crystal	symmetry	functional	result
LuBO3	P-62c	r²SCAN	bulk modulus B0 112 GPa
AgPa3N4S2	R3m	r²SCAN	crystal density 8.91 g/cm3; E_compound − E_competing phases 1 meV atom⁻¹; crystal binding energy relative to isolated atoms 6.49 eV atom⁻¹